First-principles data

## β-V2O5, scheme: MBD-FI, parts: layers
HSE06 without dispersion (on r²SCAN+rVV10's structures) results
HSE06 exfoliation energy without dispersion correction: -6.9 meV Å⁻²